Calculated properties

formula  method  R_W–Br (reacting bond in reactant 1) [Å]  W-Br Mayer BO (reacting bond, reactant 1)  Hirshfeld partial charge on the W atom of the first reactant [e]  r(H-O) for the reacting bond of reactant 2 [Å]  second-reactant Mayer bond order for the H–O bond that undergoes reaction
vapor-phase conversion of WBr5 to W(CH3CH(CH3)O)Br4 by protonolysis with CH3CH(CH3)OH (byproduct HBr)  ωB97X-D3(BJ)  2.39  1.20  0.39  0.96  0.98